Simulation summary

HSE06 ΔSCF predicts that an O atom (bonded to 1 H at 0.98 Å, 1 Si at 1.67 Å and 1 Hf at 2.35 Å; bonded to the added H; 0.5 Å into the amorphous SiO2 from the interface) at an O vacancy with added 2 H (charge +4; 0.7 Å into the amorphous SiO2 from the interface) in a stack of orthorhombic Hf0.5Zr0.5O2(100) on amorphous SiO2 (remark: atoms' shifts narrowly missed their lab check; one small model of the interface; the alloy is an ordered stand-in; the passivant doesn't stay bonded at the defect) has a core-level O 1s binding-energy shift (relative to the same atom without the defect) of 3.26 eV.

PBEsol ΔSCF on r2SCAN geometries predicts that O_i–Cl_C in 4H-SiC in No. 186 (4H polytype, charge -1, on the C site with 4 Si at 1.89 Å, atom: O with 3 Si at 1.69 to 1.95 Å, part of the defect) (remark: such values missed their lab check; less sure, as charge may have moved towards the hole) has a core-level O 1s binding-energy shift (relative to O on C's site at charge +2) of -3.59 eV.

PBEsol ΔSCF on r2SCAN+rVV10 geometries predicts that an O atom (in C5H7O2; bonded to C, and to Rh of the surface) of the adsorbed product of the step Cu(acac)2 → Cu(acac)* + acac* on adsorbate-free Rh(111) (coverage 1.01 × 10¹⁴ cm⁻²) (remark: not checked against measurements; the product may have lower forms) has a core-level O 1s binding-energy shift (relative to O bonded to 2 H in gaseous H2O, after adding the adsorbate-free surface's work function) of -4.25 eV.

HSE06 ΔSCF on r2SCAN geometries predicts that an O atom (of a hydroxyl; neighbours In at 2.14 Å (which has 6 O), In at 2.24 Å (6 O); H at 0.982 Å; 0.98 Å from the defect) at interstitial H (charge -1; as a hydroxyl; nearest metals In at 2.6 Å, In at 2.6 Å, In at 2.7 Å, In at 2.7 Å and In at 3.1 Å) in amorphous InGaO_x (In/Ga = 3/1) (remark: a learned potential made the glass; metals trap two of the electrons, and in HSE06 such forms are almost never as stable as charge +1; includes a lasting rearrangement of the glass; without the cell's charged background, about 0.2 eV higher per unit of positive charge) has a core-level O 1s binding-energy shift (relative to its element's mean in the defect-free film) of 1.05 eV.

r2SCAN ΔSCF predicts that an O atom (neighbours Ga at 1.82 Å (which has 4 O), Ga at 1.86 Å (4 O), In at 2.23 Å (6 O); 2.54 Å from the defect) at an O vacancy with one H 2.3 Å away (charge +1; as H on metal; the missing O was bonded to 1 In, 1 Ga and 2 Zn; the metals nearest to the vacant site are Ga at 2.0 Å, Zn at 2.2 Å, Zn at 2.4 Å, In at 3.0 Å and Ga at 3.1 Å) in amorphous InGaZnO4 (remark: not checked against measurements; a learned potential made the glass; without the cell's charged background, about 0.2 eV higher per unit of positive charge) has a core-level O 1s binding-energy shift (relative to its element's mean in the defect-free film) of 0.51 eV.

LAK ΔSCF on r2SCAN geometries gives an O atom (neighbours Ga at 1.94 Å (which has 3 O), Zn at 1.99 Å (4 O), Zn at 2.04 Å (4 O), Zn at 2.05 Å (4 O); 3.47 Å from the defect) at an O vacancy holding one H (charge -1; as H on metal; the missing O was bonded to 1 Ga and 3 Zn; nearest metals Ga at 1.6 Å, Zn at 1.7 Å, Zn at 2.1 Å, Zn at 2.2 Å and Zn at 3.0 Å) in amorphous GaZnO_x (Ga/Zn = 1/5) (remark: not checked against measurements; a learned potential made the glass; it may ionize in a larger cell; metals trap two of the electrons, and in HSE06 such forms are almost never as stable as charge +1; without the cell's charged background, about 0.2 eV higher per unit of positive charge) a core-level O 1s binding-energy shift (relative to its element's mean in the defect-free film) of -0.12 eV.

r2SCAN ΔSCF on r2SCAN+rVV10 geometries gives an O atom (bonded to C, and to Zr of the surface; O-C 1.29 Å, O-surface Zr 2.16 Å) of intact adsorbed CoCp(CO)2 on bare (-111) surface of monoclinic ZrO2 (coverage 0.75 × 10¹⁴ cm⁻²) (remark: not checked against measurements; less sure, as electrons probably drifted into a level that the hole pulls down) a core-level O 1s binding-energy shift (relative to O bonded to C in gaseous CoCp(CO)2) of -3.01 eV and a final-state (screening) part of the O 1s shift (relative to O bonded to C in gaseous CoCp(CO)2) of -1.50 eV.

HSE06 ΔSCF on r2SCAN geometries predicts that an O atom (neighbours In at 2.16 Å (which has 5 O), In at 2.21 Å (6 O), In at 2.22 Å (6 O), In at 2.31 Å (5 O)) in amorphous In-Ga oxide (In:Ga = 2:1) (defect-free, quenched sample 3) (remark: not checked against measurements; a learned potential made the glass) has a core-level O 1s binding-energy shift (relative to its element's mean in the defect-free film) of -0.06 eV.